Simulation summary

When Cu3ZnMnS5 (R3m, no. 160) is calculated with r²SCAN, the magnetization M is 0.00 μ_B/atom. When Gd3Ti4SbO14 (P21) is calculated with r2SCAN+U (remark: the magnetic order is undecided), the magnetization M is 0.00 μ_B/atom. We ran HSE06+D3 on Hf4BiN2 (R-3m, no. 166) (remark: the magnetic order is undecided) and found that its magnetization M is 0.14 μ_B/atom. When LaHSe (P63/mmc, no. 194) is calculated with r2SCANh, the magnetization M is 0.00 μ_B/atom. When HoNi2RuB2 (Cmmm, no. 65) is calculated with GGA-PBEsol (remark: 4f moments left out), the magnetization M is 0.00 μ_B/atom. When Mn3Fe4Co8Ga (Pm-3m) is calculated with r²SCAN, the magnetization M is 2.04 μ_B/atom. We ran r²SCAN on FePtSb2Te2 (P21) and found that its magnetization M is 0.00 μ_B/atom. We ran r2SCAN+rVV10 on potassium osmate (Amm2, no. 38) and found that its magnetization M is 0.00 μ_B/atom. We ran r2SCAN+rVV10 on HgZnTe2 (Pna21, no. 33) and found that its magnetization M is 0.00 μ_B/atom. When NaMgScTeSe2 (R-3m, no. 166) is calculated with r²SCAN, the magnetization M is 0.00 μ_B/atom. When ScMoC2 (R-3m, no. 166) is calculated with GGA-PBEsol, the magnetization M is 0.00 μ_B/atom. We ran r²SCAN on MnPd7 (P-6m2, no. 187) and found that its magnetization M is 0.81 μ_B/atom. We ran GGA-PBEsol on CuAg2Zn3 (P4/mmm) and found that its magnetization M is 0.00 μ_B/atom. When Ca2W3O8 (Cm) is calculated with r2SCAN+U, the magnetization M is 0.00 μ_B/atom. When B4ON3F (Cm, no. 8) is calculated with r2SCAN+rVV10, the magnetization M is 0.00 μ_B/atom. When Al3Ti4N7 (P3m1, no. 156) is calculated with r²SCAN, the magnetization M is 0.00 μ_B/atom. When BiAsTe3 (R3m, no. 160) is calculated with r2SCAN+rVV10, the magnetization M is 0.00 μ_B/atom. When bismuth antimonide (P63mc, no. 186) is calculated with r2SCAN+rVV10, the magnetization M is 0.00 μ_B/atom. When ErMgHg2 (Fm-3m, no. 225) is calculated with r²SCAN (remark: 4f moments left out), the magnetization M is 0.00 μ_B/atom. When Na2MgF4 (Pbam, no. 55) is calculated with r²SCAN, the magnetization M is 0.00 μ_B/atom. We ran r²SCAN on germanium dioxide (I41/amd, no. 141) and found that its magnetization M is 0.00 μ_B/atom. We ran r²SCAN on SrCu9Al4 (I4/mcm, no. 140) and found that its magnetization M is 0.00 μ_B/atom. When AlTiB2O6 (C2/c, no. 15) is calculated with r2SCAN+U (remark: the magnetic order is undecided), the magnetization M is 0.10 μ_B/atom. When Sr2Bi2ZnTi3O12 (Cm, no. 8) is calculated with r²SCAN, the magnetization M is 0.00 μ_B/atom. We ran GGA-PBEsol on Ti2GaC (R-3m, no. 166) and found that its magnetization M is 0.00 μ_B/atom. We ran r²SCAN on Ti3P2Se (P63/mmc, no. 194) (remark: the magnetic order is undecided) and found that its magnetization M is 0.18 μ_B/atom. We ran r²SCAN on Nd3NiGa10 (Pmmm, no. 47) (remark: 4f moments left out) and found that its magnetization M is 0.00 μ_B/atom. We ran r²SCAN on BaBi8O (P-3m1, no. 164) and found that its magnetization M is 0.00 μ_B/atom. We ran r2SCAN+rVV10 on BiSb2As (R3m) and found that its magnetization M is 0.00 μ_B/atom. We ran r²SCAN on HfTaW2C (P4/mmm, no. 123) and found that its magnetization M is 0.00 μ_B/atom. When HgAlSbTe (Pmn21) is calculated with r²SCAN, the magnetization M is 0.00 μ_B/atom. When GaAl7Te12 (Pm) is calculated with r2SCAN+rVV10, the magnetization M is 0.00 μ_B/atom.